WSe2 in P63/mmc, 2H polytype, in shear on (10-10) along [-12-10], other stresses relaxed; r2SCAN+rVV10; bond distance r_W–Se (bond with the largest elongation, shear strain 17.5%) 2.598 Å; bond distance r_W–Se (bond with the largest elongation, shear strain 21%) 2.608 Å; bond distance r_W–Se (bond with the largest elongation, shear strain 24.5%) 2.616 Å